Calculated properties

Compound & Symmetry & Case & Method & Remark & Heat of formation [eV atom⁻¹] & observed \\
\hline
In(OH)$_{3}$ & R$\bar{3}$ & - & r²SCAN+D4 & - & -1.40 & In(OH)3 (Im-3): formation enthalpy = -895 kJ/mol (298 K) \\
Ag2MoI4O14 & C2/c & - & DFT (PBEsol) & - & -0.65 & - \\
calcite-type FeCO$_{3}$ & - & geometry: r2SCAN+U & RPA & from ferromagnetic bcc Fe and O₂ molecules & -1.50 & formation enthalpy = -740.6 kJ/mol (298 K) \\
C40 VSi$_{2}$ & - & - & DFT (PBE) & - & -0.48 & formation enthalpy = -122 kJ/mol (298 K, Knudsen effusion mass spectrometry) \\